{"compound": "SiH3(NEt2) adsorbed on amorphous HfO2 with 6.7 OH per nm²", "system": "non-dissociative adsorption, θ = 0.84 nm⁻²", "method": "RPBE-D3//r2SCAN+rVV10", "remark": "not checked against measurements; one small patch, and a learned potential made the glass", "adsorption energy, defined as E(adsorbate/surface) − E(surface) − E(free adsorbate) [eV]": -0.97}